First-principles data

At the r²SCAN level, SrZn2Al5 in Immm shows an interband ε2 (0.5 eV) of 56, an interband ε2 (0.75 eV) of 65, an interband ε2 (1 eV) of 54, an interband ε2 (1.25 eV) of 50, an interband ε2 (1.5 eV) of 39 and an interband ε2 (2 eV) of 40.